Calculated properties

| formula | symmetry | system | method | remark | ΔEf [eV] |
|---|---|---|---|---|---|
| AlGa7Se4Te4 | #156 | neutral selenium antisite on the gallium site (site 6 of 7), 48-atom cell, from the pure elements | N12 | doubtful: it includes the strain energy of another functional's geometry | 2.17 |